Calculated properties

bare W(110), reaction [C4H9O3P]H* + MoF6 → [C4H9O3P]MoF5* + HF at a full inhibitor layer of butylphosphonic acid (bound by BuPO3H2 → PC4H10O3* + ½ H2; 5.4 per nm²), less one molecule per cell,, 1.48 nm² cell by r2SCAN+rVV10 (remark: not checked against measurements; a higher saddle may lie on the way; an unconfirmed saddle; the reference layer relaxed to a lower form) → E<sub>TS</sub> relative to the separated reactants -2.98 eV, activation energy from the adsorbed state 0.87 eV
TiN(111) covered by a complete O layer continuing the N sublattice, with H on one third of the O atoms, reaction O-H* + Hf(NMe2)4 → O-Hf(NMe2)3* + HNMe2 (Hf(NMe2)4 = tetrakis(dimethylamido)hafnium) at a full inhibitor layer of 3-hexyne (bound by hexyne + H* → C6H11*; 3.1 per nm²), supercell area of 1.62 nm² by rev-vdW-DF2//r2SCAN+rVV10 (remark: not checked against measurements; from a constrained structure, not a true saddle) → E<sub>TS</sub> relative to the separated reactants 5.41 eV, activation energy from the adsorbed state 6.01 eV